{"compound": "rhombohedral PtNi3S6", "space_group": "R-3", "system": "R-3 order with 50% unlike pairs", "method": "PBEsol+DMFT", "highest long-lived on-site d-electron moment in the paramagnetic (PM) phase [μ_B]": 0.221, "max. instantaneous d moment [μ_B]": 1.128, "quasi-particle mass in units of the bare band mass": 1.319}
{"compound": "orthorhombic YScGaN3", "space_group": "Imm2", "method": "LDA (VWN)", "effective mass of electrons [m0]": 0.34}
{"compound": "MgY2Te4", "space_group": "R-3m", "system": "on the lattice of MgBi2Te4", "method": "rev-vdW-DF2", "calculated VBM–CBM gap [eV]": 1.05}
{"compound": "orthorhombic Ba2CoAgN2", "space_group": "Pmmm", "method": "AM05", "calculated VBM–CBM gap [eV]": 0.00}
{"compound": "LaY4AlO9", "space_group": "Cm", "method": "SevenNet-0 (machine-learned potential)", "lowest Γ-point phonon frequency excluding acoustic modes (imaginary reported as negative) [1/cm]": 67.95}
{"compound": "rhombohedral TlGaF6", "space_group": "R-3", "system": "on the lattice of InGaF6", "method": "GW (G0W0 from r2SCAN)", "calculated Eg^dir [eV]": 6.201}
{"compound": "hexagonal Zr6VSb2", "space_group": "P-62m", "method": "PET-OMat-S (machine-learned potential)", "G_VRH [GPa]": 40.25, "E_VRH [GPa]": 106.4, "C11 [GPa]": 155.2, "C12 [GPa]": 84.04, "C13 [GPa]": 78.59, "C33 [GPa]": 115.1}
{"compound": "rhombohedral IrAsF6", "space_group": "R-3", "method": "GGA-PBEsol", "atomic volume [Å³/atom]": 13.4}
{"compound": "CrMnSb2O8", "space_group": "Cmmm", "system": "+1.5% shear strain between [010] and [100]", "method": "optPBE-vdW", "DOS within ~0.4 eV of EF [states/eV per atom]": 0.192, "spin polarization near EF [%]": 55.79, "largest on-site spin moment [μ_B]": 3.510}
{"compound": "orthorhombic MnFe3Al2", "space_group": "Cmmm", "method": "DFT-LDA", "DOS within ~0.2 eV of EF [states/eV per atom]": 1.083, "spin polarization near EF [%]": 41.09, "largest on-site spin moment [μ_B]": 1.458}
{"compound": "orthorhombic BiMoN3", "space_group": "Ama2", "system": "+2% uniaxial strain along [100], other dimensions held", "method": "SCAN", "hole effective mass mh* harmonically averaged over directions [m0]": 0.473}
{"compound": "cubic CoV", "space_group": "Pm-3m", "system": "-0.5% uniaxial strain along [110]", "method": "OFR2", "DOS within ~0.2 eV of EF [states/eV per atom]": 0.718, "mean carrier speed at the Fermi energy [10⁵ m/s]": 2.817, "spin polarization near EF [%]": 71.60, "largest on-site spin moment [μ_B]": 1.301, "strain energy [meV per atom]": 0.296, "uniaxial stress (tension positive) [GPa]": -1.201}